Calculated properties

Ba3Hf2ZrP6 in C2/m; PET-OMat-S (machine-learned potential); bulk modulus K: 73 GPa
ZrTi3Pt4Si4 in Pm; r2SCAN; electronic DOS in a window of about ±0.4 eV centered on the Fermi energy: 0.358 states/eV per atom
BiSc₂ in P4/nmm, no. 129; r2SCAN; electronic DOS in a window of about ±0.4 eV centered on the Fermi energy: 0.840 states/eV per atom
BeCs₄AsP in R3m, no. 160; r2SCAN; bulk modulus K: 15 GPa
Cu₂MgSiS₂Se₂(110) surface in Fmm2, no. 42, 11.0 Å thick; LDA (remark: doubtful: it includes the strain energy of another functional's geometry); specific surface energy: 0.92 J/m^2
Ta₄HfC₅(001) surface in I4/m, no. 87, 8.9 Å thick; PET-OMAD-S (machine-learned potential); specific surface energy: 1.67 J/m^2
SnPbSSe(10-10) surface in R-3m, no. 166, 6.0 Å thick; HISS; ionization potential (IP): 5.34 eV
ordered ZrS₁.₅Se₀.₅ in Pmn2₁, no. 31, freestanding sheet, 4 monolayers; HSEsol; calculated band gap: 1.33 eV
FeMn₃P₂ in Pm, no. 6, Cu atom occupying a Fe lattice site (Cu_Fe), 1 out of 4; PBEsol (remark: doubtful); spin polarization P close to the Fermi level: 0.23 %
Cd5ZnSe5Te in Pmm2, neutral Se vacancy (site 4 of 5), 24-atom cell, from the pure elements; MACE-MPA-0 (machine-learned potential); E_form: 2.56 eV
SnZr₈(110) surface in I4/mmm, no. 139, 6.8 Å thick; r2SCAN; specific surface energy: 1.73 J/m^2
AgBC₄N₄ in P-43m, no. 215, Zn atom occupying an Ag lattice site (Zn_Ag), dopant: Zn, 25%; LDA; net spin magnetisation per cell: 0.993 Bohr magnetons; maximum spin magnetic moment on a single atom: 0.104 Bohr magnetons
ZrHf₄C₂N₃ in I4mm, no. 107, neutral C-on-N antisite (C_N) (site 3 of 3), 50-atom supercell; PBEsol; electronic DOS in a window of about ±0.4 eV centered on the Fermi energy: 0.245 states/eV per atom
HfS3 in P21/m, Ni substituting for Hf, 1 in 8; CAM-B3LYP (remark: doubtful); calculated widest gap in the density of states around EF: 3.141 eV [experiment: undoped HfS3 (ZrSe3 type, P21/m): optical gap 2.8 eV (optical absorption)]
Ni₃Pt₃Mo(0001) surface in P6₃/m, no. 176, 8.6 Å thick; vdW-DF2; electronic DOS in a window of about ±0.2 eV centered on the Fermi energy: 1.050 states/eV per atom
L12 Ni₃Mn in Pm-3m, no. 221; LDA; net magnetization: 1.06 μ_B/atom [experiment: saturation moment per atom 1.02 μB (atomically ordered)]
Zn₃Ni₂PtZr₃ in P31m, no. 157, neutral Ni-on-Zr antisite (Ni_Zr), 27-atom supercell; r2SCAN; electronic DOS in a window of about ±0.4 eV centered on the Fermi energy: 0.664 states/eV per atom
AuBa₂P in Fm-3m, no. 225; r2SCAN; average volume per atom: 30.6 Å³/atom
AlAs, Sn atom occupying an Al lattice site (Sn_Al), 1 out of 27; r2SCAN; a-axis lattice constant: 5.692 angstrom; mean distance between the dopant and its 4 nearest neighbours: 2.617 angstrom; atomic volume change ΔΩ/Ω0: 0.710 %
ordered Hf₀.₅Zr₀.₅STe, freestanding sheet; r2SCAN; work function φ: 5.04 eV
Ga₂Se₂Te in I4₁md, no. 109, Ni atom occupying a Ga lattice site (Ni_Ga), 1 out of 16; HSE06 (remark: doubtful); calculated widest gap in the density of states around EF: 1.352 eV
VAu6Ag in P4/mmm, neutral Au vacancy (next to 4 Ag and 8 Au), 32-atom cell; HSE06; net spin magnetisation per cell: 0.000 Bohr magnetons
RbBrF₆(11-20) surface in R-3m, no. 166, 7.8 Å thick; LDA (remark: doubtful: it includes the strain energy of another functional's geometry); specific surface energy: 0.12 J/m^2
ordered Zr₀.₅Ti₀.₅Si₂ in Pmma, no. 51; HSE06 (remark: doubtful: it includes the strain energy of another functional's geometry); formation enthalpy: -0.64 eV per atom
NaLiCO3 in P63/mmc; BLYP (remark: doubtful: it includes the strain energy of another functional's geometry); mixing energy relative to Na₂CO₃ and Li₂CO₃ in the P63/mmc structure: 63.02 meV per atom
Ni₂CeP₂ in I4/mmm, no. 139, neutral P monovacancy (V_P), 25-atom supercell; HSEsol (remark: doubtful: the average over energy may be far from the value at the Fermi level itself, and can even change the other way); electronic DOS in a window of about ±0.4 eV centered on the Fermi energy: 0.426 states/eV per atom
Zn₄Mg₄Ba₃ in I-42m, no. 121, K atom occupying a Ba lattice site (K_Ba), 1 out of 9; r2SCAN; electronic DOS in a window of about ±0.4 eV centered on the Fermi energy: 0.757 states/eV per atom
delta′-Ti₂N, Na atom occupying a Ti lattice site (Na_Ti), 1 out of 20; r2SCAN; substitution energy E_sub: 3.41 eV
GaIn₄NAs₄(100) surface in I-4, no. 82, 18.2 Å thick; HSE03; calculated lowest direct band-gap energy E_dir: 0.932 eV
YSc4In3N8 in Pm, C substituting for N (site 5 of 8), 1 in 16; HSE06 (remark: doubtful: it includes the strain energy of another functional's geometry); substitution energy E_sub: 3.87 eV
TlLaI, neutral La monovacancy (V_La) in a sheet, 24-atom supercell, elemental reference states; HSE06 (remark: doubtful: it includes the strain energy of another functional's geometry); E_form: 3.68 eV
Tl₃Cs₂Cl₅(100) surface in C2/m, no. 12, 6.7 Å thick; HSE06; specific surface energy: 0.16 J/m^2